KLa2TaO6 (C2/m), neutral O vacancy (site 4 of 4), 40-atom cell, from the pure elements
functional: PBEsol
formation energy: 6.16 eV

FeCoNi4S8 (I-4m2), neutral Co interstitial, 28-atom cell, from the pure elements
functional: AM05
remark: doubtful: it includes the strain energy of another functional's geometry
formation energy: -0.27 eV